Relaxed structures from a DFT study of Ge on Si's site next to P on Si's site in Si3N4 (P63/m)

They can include metastable forms and reference structures, such as a clean host or a free molecule. Learned potentials proposed many of the starting structures, and made any amorphous part.

A periodic cell (GeN96PSi70, net moment 1 μB), relaxed in HSE06:
168
Lattice="0 -13.173 0 11.4082 -6.5865 0 -3.8027 6.5865 11.6245" pbc="T T T"
N 8.621 -15.335 0.711
P 5.512 -14.808 0.693
Si 2.476 -14.32 0.729
Si 10.033 -14.323 0.718
N 5.256 -13.083 0.715
N 1.382 -11.205 0.723
N 8.991 -11.2 0.72
Si -0.203 -10.495 0.725
Si 7.403 -10.505 0.719
N 0.009 -8.778 0.721
N 4.838 -8.766 0.717
N 7.613 -8.786 0.723
Si 1.604 -8.109 0.711
Si 9.201 -8.1 0.737
Si 6.236 -7.74 0.722
N 1.423 -6.38 0.711
N 9.009 -6.373 0.731
N 5.18 -4.651 0.724
Si 3.62 -3.921 0.721
N 1.072 -2.18 0.735
N 3.906 -2.186 0.717
N 3.822 -10.991 2.143
N 10.395 -17.579 2.177
Si 7.823 -15.839 2.173
N 6.274 -15.065 2.213
N 2.418 -13.377 2.18
N 10.003 -13.377 2.175
Si 5.196 -12.05 2.17
Si 2.225 -11.651 2.173
Si 9.821 -11.651 2.175
N 6.595 -11.017 2.165
Si 4.029 -9.271 2.164
N 2.442 -8.561 2.161
N 10.044 -8.551 2.178
N 6.208 -6.792 2.177
Si 1.384 -5.427 2.16
Si 8.99 -5.425 2.182
Si 6.024 -5.068 2.178
N 0.006 -4.385 2.168
N 2.791 -4.408 2.163
N 7.609 -4.382 2.18
Si 0.222 -2.669 2.175
N 8.626 -15.349 3.643
Si 10.028 -14.325 3.631
N 1.386 -11.198 3.624
N 8.98 -11.203 3.628
Si -0.202 -10.491 3.627
Si 7.392 -10.503 3.628
N 0.006 -8.775 3.62
N 4.833 -8.766 3.617
N 7.612 -8.786 3.623
Si 1.597 -8.098 3.603
Si 9.203 -8.107 3.631
Si 6.234 -7.742 3.626
N 1.411 -6.372 3.61
N 9.024 -6.381 3.63
N 5.187 -4.599 3.629
Si 3.583 -3.928 3.629
N 0.997 -2.158 3.633
N 3.73 -2.223 3.646
Si 2.398 -1.147 3.638
Ge 5.397 -14.682 3.73
N 5.178 -12.884 3.668
N 2.438 -8.531 5.048
Si 5.176 -11.975 5.116
Si 2.213 -11.641 5.086
N 6.591 -10.977 5.095
N 3.793 -10.946 5.104
Si 4.017 -9.238 5.073
N -1.408 -6.787 5.084
N 6.203 -6.786 5.074
Si 1.377 -5.425 5.067
Si 9.001 -5.434 5.082
Si -1.592 -5.062 5.083
Si 6.025 -5.059 5.083
N -0.001 -4.383 5.072
N 2.789 -4.423 5.085
N 7.622 -4.397 5.086
Si 0.206 -2.668 5.085
Si 7.851 -2.686 5.118
N -1.377 -1.966 5.088
N 2.394 -0.193 5.087
N -1.008 2.179 5.079
N 6.284 -1.99 5.238
N 1.376 -11.198 6.538
N 8.982 -11.196 6.537
Si -0.205 -10.488 6.534
Si 7.401 -10.485 6.544
N 0.012 -8.773 6.517
N 7.613 -8.771 6.542
N 4.833 -8.748 6.522
Si 1.597 -8.09 6.49
Si 9.202 -8.098 6.54
Si -1.365 -7.733 6.54
Si 6.234 -7.73 6.531
N 1.396 -6.367 6.516
N 9.027 -6.374 6.538
N 5.184 -4.616 6.536
Si 3.602 -3.905 6.533
N 1.026 -2.166 6.531
Si 2.43 -1.146 6.538
N 8.663 -15.362 6.566
N 5.207 -12.949 6.561
N 3.815 -2.185 6.551
Si 5.406 -1.503 6.615
N 2.438 -8.541 7.92
Si 5.186 -12.002 8.011
N 3.806 -10.963 7.996
N 6.596 -10.989 7.999
Si 4.021 -9.246 7.972
N -1.403 -6.78 7.991
N 6.212 -6.783 7.985
Si 1.375 -5.405 7.961
Si -1.588 -5.056 7.989
Si 6.023 -5.06 7.989
N -0.003 -4.369 7.974
N 2.79 -4.402 7.983
N 7.614 -4.383 7.995
Si 0.218 -2.66 7.985
Si 7.832 -2.668 8.011
N -1.365 -1.956 7.989
N 6.25 -1.953 8.048
N 2.4 -0.199 7.993
Si -2.412 1.163 7.988
Si 2.217 1.528 7.99
N -1.01 2.183 7.987
Si 1.587 -8.066 9.344
N 0.01 -8.772 9.416
N 4.841 -8.761 9.422
N 7.621 -8.775 9.445
Si -1.367 -7.733 9.44
Si 6.238 -7.736 9.435
N 1.378 -6.356 9.395
N -2.417 -4.615 9.45
N 5.186 -4.613 9.441
Si 3.597 -3.916 9.442
N 1.033 -2.18 9.44
Si -2.196 -1.513 9.442
Si 2.434 -1.154 9.443
N -2.375 0.214 9.442
N 1.381 1.975 9.444
Si -0.199 2.687 9.436
Si 7.404 -10.49 9.45
N 3.814 -2.197 9.459
Si 5.405 -1.509 9.483
N 5.207 0.217 9.463
N -2.765 4.419 9.459
N 2.468 -8.431 10.743
Si 5.179 -11.999 10.908
N 3.797 -10.953 10.899
N 6.591 -10.991 10.9
Si 4.006 -9.233 10.873
N -1.377 -6.793 10.901
N 6.21 -6.786 10.889
Si 1.396 -5.479 10.883
Si -1.576 -5.067 10.899
Si 6.027 -5.061 10.893
N 0.026 -4.413 10.91
N 2.792 -4.439 10.895
N 7.619 -4.381 10.897
Si 0.231 -2.69 10.892
N -1.357 -1.981 10.889
N 6.254 -1.957 10.924
N 2.408 -0.204 10.893
Si -2.408 1.166 10.891
Si 2.219 1.518 10.892
N -1.008 2.2 10.894
Si -3.567 3.921 10.91

A periodic cell (GeN96PSi70, charge -1), relaxed in HSE06:
168
Lattice="0 -13.173 0 11.4082 -6.5865 0 -3.8027 6.5865 11.6245" pbc="T T T"
N 8.621 -15.343 0.706
Si 5.442 -14.699 0.734
Si 10.026 -14.316 0.706
Ge 2.581 -13.974 0.735
N 5.331 -12.968 0.744
N 8.999 -11.177 0.719
Si -0.201 -10.496 0.728
Si 7.408 -10.485 0.727
N -0.002 -8.77 0.723
N 4.834 -8.778 0.724
N 7.63 -8.769 0.72
Si 1.596 -8.102 0.726
Si 9.236 -8.103 0.719
Si 6.231 -7.745 0.732
N 1.416 -6.372 0.727
N 9.034 -6.377 0.721
N 5.171 -4.627 0.734
Si 3.595 -3.861 0.741
N 3.886 -2.188 0.748
N 1.065 -2.125 0.727
N 1.36 -11.22 0.752
N 10.387 -17.569 2.187
Si 7.829 -15.863 2.163
N 6.258 -15.154 2.195
N 9.992 -13.361 2.153
Si 5.204 -12.014 2.185
Si 2.216 -11.654 2.223
Si 9.837 -11.627 2.171
N 3.82 -10.975 2.182
N 6.6 -10.976 2.183
Si 4.023 -9.268 2.177
N 2.439 -8.551 2.177
N 10.06 -8.551 2.181
N 6.199 -6.799 2.185
Si 1.39 -5.418 2.18
Si 9 -5.435 2.177
Si 6.012 -5.073 2.177
N 0.018 -4.373 2.176
N 2.792 -4.401 2.186
N 7.61 -4.404 2.169
Si 0.271 -2.641 2.161
N 2.342 -13.31 2.494
N 8.636 -15.362 3.61
Si 5.395 -14.695 3.631
Si 10.024 -14.322 3.588
N 5.246 -12.967 3.637
N 8.99 -11.195 3.629
Si -0.206 -10.484 3.639
Si 7.405 -10.492 3.635
N -0.004 -8.766 3.618
N 4.828 -8.766 3.636
N 7.619 -8.779 3.637
Si 1.596 -8.108 3.626
Si 9.217 -8.113 3.629
Si 6.232 -7.748 3.635
N 1.415 -6.38 3.63
N 9.025 -6.388 3.629
N 5.176 -4.627 3.631
Si 3.593 -3.908 3.64
N 1.389 -11.124 3.68
N 1.03 -2.22 3.678
N 3.81 -2.199 3.686
Si 2.409 -1.173 3.763
N -1.422 -6.799 5.038
Si 7.809 -2.693 5.046
Si 5.191 -12.021 5.087
Si 2.208 -11.662 5.107
N 3.806 -10.987 5.095
N 6.591 -10.993 5.086
Si 4.013 -9.271 5.081
N 2.435 -8.55 5.082
N 6.195 -6.802 5.089
Si 1.383 -5.441 5.088
Si 8.988 -5.441 5.08
Si -1.595 -5.073 5.083
Si 6.008 -5.078 5.08
N -0.004 -4.414 5.104
N 2.785 -4.42 5.093
N 7.6 -4.407 5.063
Si 0.21 -2.7 5.107
N -1.371 -1.982 5.094
N 6.232 -1.977 5.084
N -1.022 2.169 5.085
N 2.379 -0.211 5.203
Si -1.382 -7.785 6.443
N 8.626 -15.388 6.488
N 5.223 -12.968 6.543
N 8.976 -11.222 6.537
Si -0.209 -10.518 6.535
Si 7.398 -10.505 6.543
N 0.003 -8.803 6.505
N 4.81 -8.766 6.54
N 7.606 -8.787 6.543
Si 1.59 -8.115 6.531
Si 9.201 -8.114 6.542
Si 6.22 -7.754 6.539
N 1.412 -6.392 6.543
N 9.02 -6.389 6.534
N 5.171 -4.621 6.53
Si 3.587 -3.913 6.544
Si 5.393 -1.522 6.536
N 1.376 -11.201 6.563
N 1.019 -2.209 6.571
N 3.8 -2.198 6.576
Si 2.407 -1.165 6.614
N -1.422 -6.848 7.882
Si 7.804 -2.73 7.925
Si 5.187 -12.013 7.995
N 3.795 -10.98 8.001
N 6.586 -10.99 7.996
Si 3.999 -9.263 7.992
N 2.4 -8.568 7.997
N 6.176 -6.799 7.984
Si 1.381 -5.438 7.997
Si -1.614 -5.067 8.017
Si 5.998 -5.081 7.981
N -0.008 -4.42 7.993
N 2.787 -4.421 7.998
N 7.593 -4.43 7.956
Si 0.201 -2.701 8.014
N -1.368 -1.961 7.996
N 6.245 -1.976 7.981
N 2.368 -0.202 8.05
Si -2.42 1.137 7.991
Si 2.197 1.527 8.017
N -1.023 2.17 7.988
P -1.511 -7.746 9.283
N -2.717 4.282 9.338
Si 7.419 -10.48 9.445
N 4.814 -8.755 9.435
N 7.592 -8.756 9.448
N -0.102 -8.703 9.403
Si 1.559 -8.092 9.444
Si 6.214 -7.731 9.442
N 5.184 -4.606 9.436
N -2.384 -4.482 9.436
Si 3.596 -3.907 9.448
Si 5.413 -1.52 9.442
N 5.218 0.205 9.441
Si -0.252 2.706 9.449
N 1.411 -6.377 9.456
N 1.022 -2.208 9.463
N 3.812 -2.191 9.455
Si -2.211 -1.532 9.454
Si 2.414 -1.167 9.48
N -2.383 0.205 9.451
N 1.354 2.024 9.46
N -1.958 -6.754 10.34
Si 5.197 -12.013 10.893
N 3.801 -10.983 10.891
N 6.59 -10.983 10.893
Si 4.01 -9.267 10.88
N 2.422 -8.568 10.872
N 6.191 -6.769 10.886
Si 1.398 -5.434 10.92
Si -1.588 -5.208 10.944
Si 6.035 -5.036 10.89
N -0.002 -4.437 10.904
N 2.795 -4.401 10.9
N 7.627 -4.364 10.883
Si 0.199 -2.72 10.909
N -1.364 -1.964 10.906
N 6.275 -1.955 10.878
N 2.382 -0.2 10.911
Si -2.413 1.168 10.901
Si 2.198 1.53 10.908
N -1.018 2.202 10.909
Si -3.519 3.951 10.915

A periodic cell (GeN96PSi70, charge -1), relaxed in HSE06:
168
Lattice="0 -13.173 0 11.4082 -6.5865 0 -3.8027 6.5865 11.6245" pbc="T T T"
N 8.629 -15.35 0.73
Si 5.396 -14.691 0.706
N 5.207 -12.966 0.721
N 1.372 -11.205 0.729
N 8.979 -11.205 0.728
Si -0.211 -10.495 0.739
Si 7.395 -10.5 0.725
N 0.001 -8.778 0.738
N 4.824 -8.762 0.73
N 7.609 -8.782 0.73
Si 1.593 -8.104 0.737
Si 9.201 -8.103 0.739
Si 6.226 -7.741 0.728
N 1.407 -6.379 0.728
N 9.015 -6.378 0.733
N 5.176 -4.615 0.725
Si 3.59 -3.909 0.718
N 1.027 -2.176 0.722
N 3.804 -2.191 0.714
Si 2.425 -1.147 0.691
Si 10.027 -14.323 0.763
N 10.392 -17.581 2.189
Si 7.823 -15.853 2.178
N 6.239 -15.14 2.153
N 2.396 -13.38 2.16
N 9.978 -13.379 2.229
Si 5.179 -12.017 2.175
Si 2.206 -11.652 2.183
Si 9.814 -11.651 2.185
N 3.8 -10.977 2.175
N 6.586 -10.998 2.177
Si 4.011 -9.261 2.184
N 2.428 -8.551 2.187
N 10.042 -8.551 2.182
N 6.193 -6.791 2.179
Si 1.377 -5.431 2.181
Si 8.992 -5.429 2.188
Si 6.014 -5.067 2.176
N -0.001 -4.388 2.169
N 2.784 -4.413 2.175
N 7.605 -4.395 2.183
Si 0.216 -2.674 2.174
N 8.638 -15.394 3.636
Si 5.4 -14.694 3.597
N 5.214 -12.966 3.628
N 1.372 -11.201 3.634
N 8.993 -11.128 3.614
Si 7.39 -10.48 3.626
N -0.008 -8.766 3.641
N 4.833 -8.774 3.627
N 7.602 -8.769 3.63
Si 9.198 -8.11 3.632
Si 6.218 -7.74 3.633
N 1.384 -6.38 3.63
N 9.018 -6.39 3.63
N 5.177 -4.626 3.631
Si 3.593 -3.917 3.628
N 1.025 -2.177 3.627
N 3.811 -2.201 3.614
Si 2.431 -1.159 3.616
Si 10.006 -14.331 3.719
Si -0.216 -10.486 3.658
Si 1.589 -8.107 3.651
N 6.262 -2.015 4.999
Si 5.178 -11.998 5.078
Si 2.207 -11.664 5.091
N 3.797 -10.968 5.07
N 6.598 -10.994 5.081
Si 4.005 -9.251 5.085
N 2.461 -8.512 5.077
N 6.174 -6.803 5.091
N -1.622 -6.743 5.133
Si 9.016 -5.455 5.093
Si 1.384 -5.45 5.093
Si 6.007 -5.083 5.087
Si -1.594 -5.002 5.071
N 0.011 -4.392 5.071
N 2.786 -4.426 5.074
N 7.61 -4.443 5.095
Si 0.213 -2.675 5.079
Si 7.823 -2.749 5.065
N -1.373 -1.975 5.082
N 2.408 -0.219 5.068
N -1.016 2.156 5.09
N 8.59 -15.395 6.539
P 8.78 -13.687 6.539
N 5.176 -12.907 6.54
N 1.367 -11.3 6.538
N 9.027 -11.076 6.54
Si 7.389 -10.486 6.541
Si -0.185 -10.439 6.54
N 0.075 -8.839 6.54
N 4.833 -8.784 6.541
N 7.6 -8.774 6.542
Si 1.534 -8.134 6.538
Si 9.2 -8.124 6.543
Si 6.214 -7.748 6.545
N 1.43 -6.374 6.537
N 9.026 -6.406 6.541
N 5.177 -4.613 6.541
Si 3.574 -3.941 6.538
N 0.997 -2.169 6.539
N 3.733 -2.236 6.537
Ge 5.412 -1.539 6.538
Si 2.4 -1.153 6.534
N -1.622 -6.743 7.945
Si 5.179 -11.997 8.002
N 3.797 -10.968 8.011
N 6.598 -10.994 8.001
Si 4.006 -9.25 7.997
N 2.462 -8.512 7.998
N 6.175 -6.803 8
Si 1.383 -5.45 7.981
Si 6.007 -5.084 7.995
Si -1.595 -5.002 8.009
N 0.011 -4.393 8.004
N 2.785 -4.427 8.001
N 7.61 -4.444 7.986
Si 0.212 -2.675 7.999
Si 7.824 -2.75 8.012
N -1.374 -1.975 8.004
N 2.408 -0.219 8
Si -2.392 1.131 7.99
Si 2.207 1.51 7.984
N -1.016 2.156 7.99
N 6.263 -2.015 8.077
N -0.008 -8.766 9.438
Si 1.589 -8.107 9.423
Si -1.401 -7.744 9.359
N 1.383 -6.38 9.444
N 5.178 -4.628 9.45
Si 3.594 -3.918 9.446
Si 2.429 -1.16 9.448
N 1.373 1.974 9.443
Si -0.217 2.687 9.422
N -2.769 4.365 9.441
Si 7.39 -10.479 9.457
N 4.834 -8.773 9.456
N 7.602 -8.768 9.456
Si 6.219 -7.739 9.462
N -2.416 -4.542 9.465
N 1.022 -2.177 9.451
N 3.81 -2.201 9.458
Si -2.21 -1.524 9.456
Si 5.4 -1.52 9.478
N -2.39 0.196 9.453
N 5.215 0.208 9.451
N -1.431 -6.792 10.849
Si 5.182 -12.014 10.904
N 3.801 -10.976 10.908
N 6.587 -10.995 10.907
Si 4.014 -9.259 10.899
N 2.43 -8.551 10.885
N 6.193 -6.793 10.921
Si 1.373 -5.432 10.892
Si -1.597 -5.063 10.897
Si 6.015 -5.071 10.904
N -0.003 -4.389 10.905
N 2.783 -4.415 10.898
N 7.606 -4.395 10.897
Si 0.211 -2.674 10.904
Si 7.826 -2.681 10.898
N -1.37 -1.964 10.91
N 6.241 -1.967 10.92
N 2.396 -0.205 10.899
Si -2.416 1.155 10.896
Si 2.207 1.524 10.892
N -1.016 2.177 10.892

A periodic cell (GeN96PSi70, charge -2, net moment 1 μB), relaxed in HSE06:
168
Lattice="0 -13.173 0 11.4082 -6.5865 0 -3.8027 6.5865 11.6245" pbc="T T T"
P 6.695 -13.814 0.506
N 8.777 -15.493 0.672
Si 10.059 -14.341 0.706
N 5.24 -12.892 0.678
N 1.365 -11.199 0.729
N 8.983 -11.179 0.719
Si -0.219 -10.497 0.729
Si 7.384 -10.495 0.717
N 0.033 -8.787 0.727
N 7.596 -8.777 0.728
N 4.816 -8.75 0.725
Si 1.604 -8.095 0.729
Si 9.186 -8.108 0.736
Si 6.222 -7.733 0.727
N 1.371 -6.385 0.723
N 9.007 -6.38 0.733
N 5.163 -4.65 0.732
Si 3.588 -3.857 0.736
N 3.719 -2.242 0.746
N 0.939 -2.124 0.737
Si 2.467 -1.212 0.741
N 6.591 -14.751 1.881
N 10.389 -17.598 2.185
Si 7.875 -15.832 2.154
N 2.368 -13.378 2.186
N 9.981 -13.397 2.17
Si 5.163 -12.016 2.179
Si 2.199 -11.672 2.178
Si 9.803 -11.664 2.172
N 3.785 -10.971 2.157
N 6.578 -10.983 2.176
Si 4.011 -9.263 2.174
N 9.997 -8.57 2.193
N 2.439 -8.536 2.184
N 6.208 -6.792 2.184
Si 1.366 -5.439 2.18
Si 8.967 -5.423 2.184
Si 5.993 -5.058 2.179
N 2.782 -4.489 2.183
N -0.018 -4.397 2.184
N 7.587 -4.376 2.18
Si 0.185 -2.67 2.175
Ge 5.491 -14.848 3.467
Si 10.031 -14.342 3.636
N 5.186 -12.959 3.61
N 1.375 -11.195 3.636
N 8.967 -11.221 3.632
Si -0.213 -10.504 3.637
Si 7.383 -10.508 3.633
N 0.009 -8.79 3.632
N 4.82 -8.766 3.628
N 7.594 -8.79 3.648
Si 1.593 -8.108 3.639
Si 9.181 -8.11 3.64
Si 6.221 -7.742 3.632
N 1.37 -6.392 3.641
N 9.006 -6.383 3.635
N 5.144 -4.663 3.643
Si 3.554 -3.944 3.625
N 0.974 -2.165 3.631
Si 2.41 -1.169 3.621
N 8.677 -15.407 3.654
N 3.714 -2.253 3.671
Si 5.175 -12.053 5.063
Si 2.21 -11.659 5.084
N 3.8 -10.982 5.083
N 6.579 -11.009 5.088
Si 4.014 -9.272 5.079
N 2.436 -8.55 5.091
N -1.411 -6.802 5.093
N 6.201 -6.798 5.087
Si 1.362 -5.441 5.09
Si 8.983 -5.435 5.089
Si -1.601 -5.079 5.085
Si 6.009 -5.067 5.083
N -0.015 -4.394 5.091
N 2.768 -4.442 5.099
N 7.605 -4.405 5.091
Si 0.2 -2.676 5.082
Si 7.825 -2.682 5.108
N -1.39 -1.975 5.094
N 2.375 -0.208 5.084
N -1.011 2.158 5.093
N 6.313 -1.932 5.222
N 5.182 -12.96 6.549
N 1.378 -11.198 6.541
N 8.975 -11.213 6.54
Si -0.21 -10.5 6.546
Si 7.388 -10.51 6.536
N 0.015 -8.787 6.537
N 4.823 -8.764 6.526
N 7.602 -8.79 6.547
Si 9.19 -8.108 6.545
Si 6.224 -7.745 6.534
N 1.393 -6.387 6.545
N 9.014 -6.383 6.544
N 5.17 -4.628 6.54
Si 3.589 -3.908 6.528
N 1.018 -2.176 6.533
Si 2.43 -1.156 6.53
N 8.672 -15.388 6.567
Si 1.602 -8.108 6.554
Si -1.369 -7.752 6.554
N 3.81 -2.196 6.557
Si 5.411 -1.511 6.567
Si 5.174 -12.014 7.989
N 3.798 -10.969 7.988
N 6.589 -11.008 7.99
Si 4.02 -9.256 7.982
N 2.444 -8.531 8.007
N -1.403 -6.798 8.004
N 6.201 -6.792 7.984
Si 1.378 -5.427 7.988
Si -1.592 -5.076 7.995
Si 6.013 -5.064 7.989
N -0.004 -4.386 7.985
N 2.779 -4.404 7.984
N 7.603 -4.388 7.996
Si 0.213 -2.672 7.985
Si 7.825 -2.668 8.009
N -1.371 -1.966 7.992
N 6.241 -1.959 8.033
N 2.386 -0.2 7.987
Si -2.421 1.161 7.995
Si 2.21 1.527 7.995
N -1.01 2.17 8
Si 7.394 -10.504 9.441
N 0.027 -8.778 9.442
N 4.903 -8.821 9.401
N 7.626 -8.789 9.446
Si 6.252 -7.746 9.432
N 1.392 -6.349 9.446
N -2.431 -4.619 9.441
N 5.167 -4.622 9.441
Si 3.591 -3.893 9.431
N 1.015 -2.163 9.437
N 3.802 -2.181 9.433
Si -2.204 -1.511 9.445
Si 2.422 -1.146 9.44
N -2.413 0.205 9.438
N 5.206 0.211 9.445
N 1.385 1.983 9.45
Si 1.613 -8.078 9.494
Si -1.362 -7.744 9.477
Si 5.393 -1.512 9.458
Si -0.208 2.681 9.467
N -2.773 4.408 9.464
Si 5.184 -12.027 10.899
N 3.799 -10.997 10.88
N 6.597 -11.018 10.893
Si 4.087 -9.307 10.855
N 2.595 -8.423 10.856
N -1.418 -6.787 10.91
N 6.216 -6.794 10.883
Si 1.347 -5.358 10.871
Si -1.611 -5.081 10.904
Si 6.01 -5.067 10.896
N -0.037 -4.355 10.885
N 7.598 -4.386 10.894
N 2.756 -4.338 10.871
Si 0.207 -2.65 10.894
Si 7.807 -2.662 10.916
N 6.21 -1.97 10.905
N -1.363 -1.935 10.897
N 2.391 -0.206 10.894
Si -2.423 1.16 10.897
Si 2.196 1.523 10.915
N -1.008 2.129 10.89

A periodic cell (GeN96PSi70, charge -2, net moment 1 μB), relaxed in HSE06:
168
Lattice="0 -13.173 0 11.4082 -6.5865 0 -3.8027 6.5865 11.6245" pbc="T T T"
N 8.629 -15.362 0.715
Si 5.399 -14.693 0.708
Si 10.025 -14.329 0.728
N 5.21 -12.967 0.722
N 1.374 -11.206 0.732
N 8.978 -11.202 0.722
Si -0.211 -10.497 0.734
Si 7.396 -10.5 0.727
N 0.002 -8.784 0.711
N 4.824 -8.763 0.727
N 7.605 -8.78 0.737
Si 1.591 -8.106 0.734
Si 9.198 -8.104 0.747
Si 6.223 -7.739 0.73
N 1.416 -6.38 0.726
N 9.011 -6.379 0.731
N 5.178 -4.609 0.723
Si 3.589 -3.906 0.718
N 1.024 -2.177 0.737
N 3.805 -2.19 0.719
Si 2.423 -1.148 0.709
N 10.395 -17.588 2.183
Si 7.837 -15.842 2.182
N 6.244 -15.138 2.152
N 2.405 -13.378 2.17
N 9.984 -13.384 2.155
Si 5.183 -12.016 2.176
Si 2.208 -11.652 2.186
Si 9.813 -11.664 2.187
N 3.802 -10.977 2.174
N 6.583 -10.993 2.177
Si 4.012 -9.261 2.181
N 2.433 -8.554 2.178
N 10.042 -8.543 2.188
N 6.187 -6.785 2.177
Si 1.38 -5.432 2.181
Si 8.991 -5.426 2.187
Si 6.016 -5.058 2.176
N 0.001 -4.39 2.175
N 2.786 -4.405 2.172
N 7.607 -4.388 2.177
Si 0.214 -2.677 2.189
N 8.657 -15.374 3.624
Si 5.408 -14.694 3.601
N 5.216 -12.966 3.628
N 1.375 -11.21 3.635
N 8.996 -11.102 3.602
Si 7.401 -10.478 3.625
N 0.01 -8.777 3.599
N 4.831 -8.77 3.625
N 7.595 -8.76 3.631
Si 1.59 -8.104 3.644
Si 9.194 -8.106 3.636
Si 6.215 -7.733 3.632
N 1.426 -6.376 3.62
N 9.009 -6.384 3.629
N 5.18 -4.619 3.63
Si 3.591 -3.918 3.632
N 1.026 -2.159 3.631
N 3.817 -2.201 3.617
Si 2.439 -1.157 3.624
Si 10.045 -14.286 3.689
Si -0.212 -10.479 3.651
N -1.384 -6.686 4.977
N 6.272 -2.006 5.003
Si 5.186 -12 5.08
Si 2.21 -11.666 5.092
N 3.801 -10.971 5.07
N 6.601 -10.994 5.08
Si 4.002 -9.251 5.081
N 2.459 -8.518 5.074
N 6.175 -6.793 5.086
Si 1.351 -5.447 5.087
Si 9.012 -5.444 5.091
Si -1.565 -5.058 5.05
Si 6.017 -5.068 5.086
N 2.78 -4.43 5.072
N 7.616 -4.422 5.091
N 0.021 -4.348 5.082
Si 0.213 -2.655 5.086
Si 7.857 -2.714 5.069
N -1.371 -1.948 5.083
N 2.42 -0.219 5.074
N -1.01 2.154 5.085
N 5.179 -12.917 6.541
N 1.368 -11.314 6.538
N 9.036 -11.084 6.532
Si 7.41 -10.491 6.535
Si -0.185 -10.446 6.54
N 4.83 -8.783 6.534
N 7.598 -8.773 6.537
Si 1.527 -8.13 6.533
Si 9.196 -8.117 6.541
Si 6.212 -7.748 6.535
N 1.441 -6.372 6.536
N 9.016 -6.398 6.541
N 5.174 -4.615 6.537
Si 3.568 -3.947 6.532
N 3.725 -2.24 6.535
N 0.991 -2.143 6.547
Ge 5.409 -1.557 6.547
Si 2.403 -1.149 6.54
N 8.546 -15.417 6.58
N 0.084 -8.855 6.557
P 8.51 -13.711 6.867
Si 5.187 -12.003 7.999
N 3.801 -10.972 8.007
N 6.598 -10.989 7.996
Si 4.004 -9.252 7.99
N 2.462 -8.512 7.997
N 6.164 -6.806 7.988
N -1.62 -6.737 8.005
Si 1.382 -5.451 7.976
Si 5.999 -5.084 7.997
Si -1.584 -5.004 7.995
N 7.599 -4.458 8.019
N 0.018 -4.386 8.008
N 2.784 -4.426 8.001
Si 7.795 -2.752 8.037
Si 0.208 -2.669 7.997
N -1.377 -1.969 8.002
N 2.415 -0.218 8.008
Si -2.402 1.132 7.994
Si 2.21 1.509 7.984
N -1.018 2.146 7.991
N 6.19 -2.108 8.099
N 4.832 -8.781 9.448
N 7.599 -8.77 9.445
Si 1.584 -8.109 9.42
Si -1.412 -7.746 9.395
Si 6.214 -7.744 9.443
N 1.381 -6.381 9.444
Si 3.587 -3.922 9.448
N 5.219 0.197 9.448
N 1.372 1.976 9.441
Si -0.222 2.688 9.42
Si 7.395 -10.482 9.451
N -0.014 -8.766 9.45
N 5.163 -4.641 9.453
N -2.408 -4.533 9.463
N 1.013 -2.171 9.452
N 3.79 -2.205 9.479
Si -2.213 -1.527 9.455
Si 5.381 -1.536 9.488
Si 2.42 -1.159 9.454
N -2.389 0.192 9.456
N -2.777 4.354 9.468
Si 5.185 -12.02 10.9
N 3.801 -10.983 10.899
N 6.59 -11.003 10.901
Si 4.012 -9.265 10.892
N 2.428 -8.554 10.883
N -1.43 -6.792 10.877
N 6.19 -6.798 10.892
Si 1.371 -5.434 10.892
Si -1.599 -5.063 10.897
Si 6.009 -5.077 10.903
N -0.004 -4.39 10.907
N 2.777 -4.415 10.901
N 7.6 -4.402 10.91
Si 0.207 -2.676 10.903
Si 7.819 -2.688 10.917
N -1.372 -1.967 10.907
N 6.233 -1.973 10.931
N 2.389 -0.203 10.903
Si -2.418 1.152 10.898
Si 2.205 1.525 10.89
N -1.016 2.175 10.892
